Compound & System & Theory & Remark & Result \\
\hline
O-Mo(PhEt)(PhEt·H)*-modified a-Al$_{2}$O$_{3}$ (7.2 OH per square nanometre), the chemisorbed product of O-H* + Mo(PhEt)2 → O-Mo(PhEt)(PhEt·H)* & H2 adsorbed, 2.22 nm² of surface per supercell & transition-state theory on optB88-vdW//r²SCAN+rVV10 & not checked against measurements; one patch of a glass that a learned potential made; the slab has a lower form & base-10 logarithm of the rate constant for desorption of the intact molecule in s⁻¹ at 150 °C 12.6; base-10 logarithm of the rate constant for desorption of the intact molecule in s⁻¹ at 250 °C 12.6; base-10 logarithm of the rate constant for desorption of the intact molecule in s⁻¹ at 350 °C 12.5; base-10 logarithm of the rate constant for desorption of the intact molecule in s⁻¹ at 450 °C 12.5 \\
bare tungsten(110) & reaction WF6 → WF5* + F* at a full inhibitor layer of acetylacetone (enol) (bound by Hacac → C5H7O2* + ½ H2; 2.7 per nm²), 1.48 nm² of surface per supercell & optB88-vdW//r²SCAN+rVV10 & not checked against measurements; the inhibitors move aside, over an unknown barrier & reaction energy to the adsorbed products, relative to the separated reactants 0.66 eV \\
amorphous SiO$_{2}$ with 4.1 OH/nm² & reaction O-H* + NiCp2 → O-Ni(C5H5)* + CpH (NiCp2 = bis(cyclopentadienyl)nickel), 1.45 nm² supercell, gas pressure 10 Pa & transition-state theory on HSE06-D3(BJ)//r²SCAN+rVV10 & r2SCAN+rVV10 missed its lab check on sticking probabilities; one patch of a glass that a learned potential made; the adsorbed and transition states count from slightly different forms of the surface; the reference surface relaxed to a lower form; the slab has a lower form & E$_{a}$(from adsorbed state, 250 °C) in the Arrhenius rate law 0.94 eV; lg(k/s⁻¹) for the reaction starting from the adsorbed state, 250 °C 3.3 \\
amorphous Ta$_{2}$O$_{5}$ with 4.7 OH/nm² & reaction C2H5O* + H2 → EtOH + H* at a full inhibitor layer of ethanol (bound by EtOH + OH* → C2H5O* + H2O; 4.7 per nm²), 1.27 nm² of surface per supercell & rev-vdW-DF2//r²SCAN+rVV10 & r2SCAN+rVV10 missed its lab check on layers' densities and losses; a higher saddle may lie on the way; an unconfirmed saddle; one patch of a glass that a learned potential made; the slab has a lower form & E$_{TS}$ − E$_{IS}$, with the adsorbed state as initial state (IS) 1.20 eV; saddle-point energy relative to the isolated reactants 1.12 eV \\
amorphous HfO$_{2}$ with 6.7 OH/nm² & reaction O-[C3H9Si]* + InCp → O-In* + [C3H9Si]C5H5 (InCp = (cyclopentadienyl)indium) at a full inhibitor layer of (dimethylamino)trimethylsilane (bound by SiMe3(NMe2) + H* → SiC3H9* + C2H7N; 2.5 per nm²), 1.19 nm² supercell, gas pressure 10 Pa & transition-state theory on ωB97M-V//r²SCAN+rVV10 & not checked against measurements; a higher saddle may lie on the way; from a constrained structure, not a true saddle; one patch of a glass that a learned potential made; with estimated vibrations & log10 of the net rate per site in s⁻¹ at 150 °C, for this reaction in the absence of competing ones -22.6; log10 of the net rate per site in s⁻¹ at 250 °C, for this reaction in the absence of competing ones -18.3; log10 of the net rate per site in s⁻¹ at 350 °C, for this reaction in the absence of competing ones -15.2 \\
bare ruthenium(0001) & reaction Ru(EtCp)2 → C14H17Ru* + H* (by C-H scission; Ru(EtCp)2 = bis(ethylcyclopentadienyl)ruthenium) at a full inhibitor layer of butyl(dimethylamino)dimethylsilane (bound by SiMe2(nBu)(NMe2) → SiC8H20N* + ½ H2; 1.9 per nm²), 1.57 nm² supercell, gas pressure 10 Pa & transition-state theory on r²SCAN+rVV10 & not checked against measurements; an unconfirmed saddle; the inhibitors move aside, over an unknown barrier; with estimated vibrations & E$_{a}$(from adsorbed state, 250 °C) in the Arrhenius rate law 0.65 eV; lg(A/s⁻¹) for the forward reaction of the adsorbed reactant, T = 250 °C 12.8; lg(k/s⁻¹) for the reaction starting from the adsorbed state, 250 °C 6.6; log10 of the backward rate constant (s⁻¹) at 250 °C 6.9; log10 of the reaction probability at 250 °C -5.1 \\
pristine TiN(100) & tricarbonyl(cycloheptatriene)molybdenum adsorbed on a full inhibitor layer of trimethoxy(propyl)silane (bound by Si(nPr)(OMe)3 → SiC5H13O2* + CH3O*; 1.7 per nm²), 1.78 nm² supercell, gas pressure 10 Pa & transition-state theory on optB88-vdW//r²SCAN+rVV10 & not checked against measurements; with estimated vibrations & log10(θ) at adsorption-desorption equilibrium for the intact molecule, 250 °C, reactions ignored -6.2 \\
bare copper(111) & reaction [C6H5N]H* + Al(iBu)3 → [C6H5N]Al(iBu)2* + isobutane (Al(iBu)3 = triisobutylaluminium) at a full inhibitor layer of aniline (bound by aniline → C6H6N* + ½ H2; 5.4 per nm²), 1.48 nm² supercell, gas pressure 10 Pa & transition-state theory on optB88-vdW//r²SCAN+rVV10 & not checked against measurements; a lower path may exist; from a constrained structure, not a true saddle; with estimated vibrations & lg(k/s⁻¹) for the reaction starting from the adsorbed state, 250 °C -51.8 \\
β-Si$_{3}$N$_{4}$(0001) surface terminated with 6.0 OH nm⁻² and 6.0 NH nm⁻² & reaction O-H* + Ru(C6H6)(chd) → O-Ru(C6H6)(chd·H)* (Ru(C6H6)(chd) = (benzene)(1,3-cyclohexadiene)ruthenium), 1.50 nm² supercell, gas pressure 10 Pa & transition-state theory on r²SCAN+rVV10 & this method missed its lab check on sticking probabilities; a lower path may exist; the saddle may be that of another motion; the slab has a lower form & E$_{a}$(from adsorbed state, 250 °C) in the Arrhenius rate law 0.81 eV; lg(A/s⁻¹) for the forward reaction of the adsorbed reactant, T = 250 °C 12.6; lg(k/s⁻¹) for the reaction starting from the adsorbed state, 250 °C 4.7; log10 of the backward rate constant (s⁻¹) at 250 °C 11.4; base-10 logarithm of the per-site forward rate in s⁻¹ at 250 °C, assuming no reverse reaction -3.0 \\
bare molybdenum(110) & MoO2Cl2 adsorbed on a full inhibitor layer of butanethiol (bound by BuSH → C4H9S* + ½ H2; 5.9 per nm²), less one molecule per cell,, 1.54 nm² of surface per supercell & transition-state theory on optB88-vdW//r²SCAN+rVV10 & not checked against measurements; it binds more strongly between the inhibitors; the adsorbed precursor is ionized, so this holds only at about one per cell; with estimated vibrations & Arrhenius activation energy E$_{a}$,des for desorption of the intact molecule, T = 400 °C 0.78 eV; base-10 logarithm of the rate constant for desorption of the intact molecule in s⁻¹ at 250 °C 8.9; base-10 logarithm of the rate constant for desorption of the intact molecule in s⁻¹ at 400 °C 10.6; base-10 logarithm of the rate constant for desorption of the intact molecule in s⁻¹ at 550 °C 11.6 \\
non-crystalline RuO$_{2}$ skin on Ru(0001) carrying 3.8 OH groups per nm² (native oxide of ruthenium, modelled) & reaction O-H* + MoO2Br2 → O-MoOBr2(OH)*, 1.57 nm² of surface per supercell & optB88-vdW//r²SCAN+rVV10 & r2SCAN+rVV10 missed its lab check on barriers; a structure isn't fully relaxed; its electronic state is in doubt; one patch of a glass that a learned potential made; other bonds change too & saddle-point energy relative to the isolated reactants -0.92 eV \\
OH-covered wurtzite CoO(0001) (5.7 bridging OH/nm²) as a model for the native oxide on Co & reaction SiMe2(NMe2)2 → SiMe2(NMe2)* + NMe2* (SiMe2(NMe2)2 = bis(dimethylamino)dimethylsilane), 1.40 nm² of surface per supercell & r²SCAN+rVV10 & this method missed its lab check on barriers; includes a rearrangement of the surface & E$_{TS}$ − E$_{IS}$, with the adsorbed state as initial state (IS) 0.86 eV \\